Relaxed structures from a DFT study of CO adsorbed on Si-terminated HfSi(210) (axes b < c < a)

They can include metastable forms and reference structures, such as a clean host or a free molecule. Learned potentials proposed many of the starting structures, and made any amorphous part.

A slab (CHf24OSi24), relaxed in rev-vdW-DF2 with the first 20 atoms held:
50
Lattice="11.48 0 0 -4.7718 9.3161 0 0 0 22.5" pbc="T T F"
Si 0.788 1.233 6
Si 4.815 4.577 6
Si -1.598 5.891 6
Si 2.429 9.235 6
Hf 9.566 1.217 6.156
Hf 3.223 2.393 6.156
Hf 7.18 5.875 6.156
Hf 0.837 7.051 6.156
Hf 6.514 2.595 6.669
Hf 0.172 3.771 6.669
Hf 4.129 7.253 6.669
Hf -2.214 8.428 6.669
Si 4.923 0.411 6.825
Si 8.95 3.754 6.825
Si 2.537 5.069 6.825
Si 6.564 8.412 6.825
Si 2.329 3.303 8.543
Si 7.395 4.618 8.543
Si -0.057 7.961 8.543
Si 5.009 9.276 8.543
Hf 0.736 1.111 8.762
Hf 4.686 4.615 8.756
Hf -1.649 5.768 8.762
Hf 2.299 9.273 8.755
Hf 4.034 1.342 9.241
Hf 1.639 5.998 9.234
Hf 9.176 2.487 9.256
Hf 6.792 7.143 9.252
Si 6.449 2.538 9.364
Si 0.078 3.76 9.353
Si 4.063 7.189 9.358
Si -2.307 8.419 9.353
Hf 2.242 3.339 11.181
Hf 7.369 4.536 11.191
Hf -0.147 7.991 11.183
Hf 4.982 9.19 11.19
Si 4.952 3.32 11.35
Si 2.566 7.982 11.339
Si -0.15 2.08 11.36
Si -2.534 6.736 11.362
Hf 1.592 0.089 11.633
Hf -0.791 4.751 11.629
Hf 4.358 5.9 11.626
Hf 6.756 1.225 11.695
Si 3.972 1.201 12.049
Si 9.049 2.566 12.062
Si 1.613 5.854 12.053
Si 6.652 7.205 12.062
C 6.717 0.46 13.793
O 6.696 0.059 14.873

A slab (CHf24OSi24), relaxed in rev-vdW-DF2 with the first 20 atoms held:
50
Lattice="11.48 0 0 -4.7718 9.3161 0 0 0 22.5" pbc="T T F"
Si 0.788 1.233 6
Si 4.815 4.577 6
Si -1.598 5.891 6
Si 2.429 9.235 6
Hf 9.566 1.217 6.156
Hf 3.223 2.393 6.156
Hf 7.18 5.875 6.156
Hf 0.837 7.051 6.156
Hf 6.514 2.595 6.669
Hf 0.172 3.771 6.669
Hf 4.129 7.253 6.669
Hf -2.214 8.428 6.669
Si 4.923 0.411 6.825
Si 8.95 3.754 6.825
Si 2.537 5.069 6.825
Si 6.564 8.412 6.825
Si 2.329 3.303 8.543
Si 7.395 4.618 8.543
Si -0.057 7.961 8.543
Si 5.009 9.276 8.543
Hf 2.304 9.269 8.747
Hf 0.748 1.106 8.752
Hf 4.685 4.609 8.76
Hf -1.648 5.768 8.764
Hf 4.035 1.338 9.24
Hf 9.175 2.49 9.233
Hf 1.64 5.996 9.245
Hf 6.79 7.14 9.242
Si 0.085 3.759 9.342
Si 6.453 2.526 9.354
Si 4.066 7.177 9.354
Si -2.308 8.423 9.373
Hf 7.378 4.535 11.187
Hf -0.126 7.962 11.172
Hf 4.996 9.184 11.185
Si -0.181 2.086 11.262
Hf 2.227 3.326 11.281
Si 4.963 3.317 11.386
Si -2.531 6.741 11.351
Si 2.58 7.98 11.355
Hf 6.789 1.247 11.618
Hf -0.784 4.76 11.611
Hf 4.374 5.909 11.629
Hf 1.619 0.152 11.74
Si 4.122 1.123 12.01
Si 9.059 2.563 12.057
Si 1.609 5.878 12.06
Si 6.663 7.205 12.068
C 1.888 1.781 13.118
O 2.01 2.85 13.678

A slab (CHf24OSi24), relaxed in rev-vdW-DF2 with the first 20 atoms held:
50
Lattice="11.48 0 0 -4.7718 9.3161 0 0 0 22.5" pbc="T T F"
Si 0.788 1.233 6
Si 4.815 4.577 6
Si -1.598 5.891 6
Si 2.429 9.235 6
Hf 9.566 1.217 6.156
Hf 3.223 2.393 6.156
Hf 7.18 5.875 6.156
Hf 0.837 7.051 6.156
Hf 6.514 2.595 6.669
Hf 0.172 3.771 6.669
Hf 4.129 7.253 6.669
Hf -2.214 8.428 6.669
Si 4.923 0.411 6.825
Si 8.95 3.754 6.825
Si 2.537 5.069 6.825
Si 6.564 8.412 6.825
Si 2.329 3.303 8.543
Si 7.395 4.618 8.543
Si -0.057 7.961 8.543
Si 5.009 9.276 8.543
Hf 2.3 9.283 8.731
Hf 0.731 1.106 8.769
Hf 4.689 4.615 8.761
Hf -1.646 5.772 8.757
Hf 4.031 1.339 9.243
Hf 9.177 2.485 9.236
Hf 1.641 5.987 9.215
Hf 6.8 7.137 9.249
Si 0.075 3.756 9.345
Si 6.452 2.524 9.389
Si 4.073 7.184 9.354
Si -2.311 8.421 9.352
Hf 2.251 3.348 11.179
Hf 7.36 4.549 11.186
Si 2.527 7.926 11.186
Hf -0.153 8.005 11.179
Hf 4.935 9.197 11.306
Si -0.127 2.091 11.377
Si 4.958 3.316 11.367
Si -2.53 6.737 11.353
Hf 1.61 0.089 11.638
Hf -0.76 4.776 11.616
Hf 4.376 5.902 11.627
Hf 6.775 1.209 11.75
Si 9.083 2.659 11.97
Si 3.988 1.195 12.075
Si 1.63 5.871 12.058
Si 6.681 7.189 12.071
C 8.475 0.129 13.037
O 7.526 0.403 13.769

A slab (CHf24OSi24), relaxed in rev-vdW-DF2 with the first 20 atoms held:
50
Lattice="11.48 0 0 -4.7718 9.3161 0 0 0 22.5" pbc="T T F"
Si 0.788 1.233 6
Si 4.815 4.577 6
Si -1.598 5.891 6
Si 2.429 9.235 6
Hf 9.566 1.217 6.156
Hf 3.223 2.393 6.156
Hf 7.18 5.875 6.156
Hf 0.837 7.051 6.156
Hf 6.514 2.595 6.669
Hf 0.172 3.771 6.669
Hf 4.129 7.253 6.669
Hf -2.214 8.428 6.669
Si 4.923 0.411 6.825
Si 8.95 3.754 6.825
Si 2.537 5.069 6.825
Si 6.564 8.412 6.825
Si 2.329 3.303 8.543
Si 7.395 4.618 8.543
Si -0.057 7.961 8.543
Si 5.009 9.276 8.543
Hf 0.737 1.109 8.762
Hf 4.685 4.615 8.755
Hf -1.65 5.769 8.762
Hf 2.3 9.273 8.756
Hf 4.025 1.339 9.234
Hf 1.648 6 9.241
Hf 9.178 2.485 9.251
Hf 6.79 7.145 9.256
Si 6.449 2.531 9.358
Si 0.079 3.761 9.353
Si 4.063 7.195 9.364
Si -2.308 8.418 9.353
Hf 2.239 3.332 11.183
Hf 7.368 4.531 11.19
Hf -0.144 7.996 11.181
Hf 4.983 9.194 11.191
Si 4.952 3.323 11.338
Si 2.566 7.978 11.35
Si -0.148 2.078 11.362
Si -2.537 6.738 11.36
Hf 1.595 0.092 11.629
Hf 6.744 1.241 11.626
Hf -0.794 4.747 11.633
Hf 4.37 5.882 11.695
Si 1.586 5.859 12.049
Si 3.999 1.195 12.053
Si 9.037 2.547 12.062
Si 6.663 7.224 12.062
C 4.334 5.101 13.787
O 4.314 4.693 14.865
